First-principles data

compound	space group	system	theory	result
MgAl2SiN4	I-42m	-	r²SCAN+rVV10	mean atomic volume 10.4 Å3/atom
ScRhSe3	R3c	temperature: 600, bands: hse06, doping: 21	Boltzmann transport with scattering in proportion to the density of states (r²SCAN's bands fitted to HSE06's, with spin-orbit coupling)	Seebeck coefficient at 600 K and an electron concentration of 10²¹ cm⁻³ with a scattering rate proportional to the density of states -53 μV/K; S (p-type, 10²¹ cm⁻³, 600 K, 1/τ ∝ DOS) -10 μV/K
NaPbMgInSe4	Imma	-	r²SCANh	calculated energy band gap 0.45 eV
InGaAl2Sb4	I-4	-	r²SCAN+rVV10	formation energy from the elements -0.21 eV atom⁻¹